Computed values

DFT-PBEsol predicts that a (1 0 0)-oriented YHfSb surface [P4/nmm, no. 129] (8.5 Å thick layer) has a surface energy per unit area of 1.53 J/m².

PBEsol+DMFT gives neutral interstitial H (H_i) in Mn5BGe3 [P63/mcm, no. 193] (36-atom host supercell) a largest screened d-shell local moment in the paramagnetic phase of 2.086 μ_B and a largest instantaneous d-electron local moment of 2.691 μ_B.

r2SCAN+D3(BJ) gives Sb replacing Se (SbSe) (site 2 of 3) in Sn2GeS3Se3 [P3m1, no. 156] (1 out of 12) a substitution energy E_sub of 1.40 eV.

DFT-PBEsol gives a (100) film of PdAg4Sn (about 9 Å thick (on the ordered crystal's own axes), with Au for the outermost Ag) a mean NN distance of 2.727 Å, a thickness between the outermost atoms of 6.906 Å and a distance from a substituted site to the nearest host atom in the film of 2.729 Å.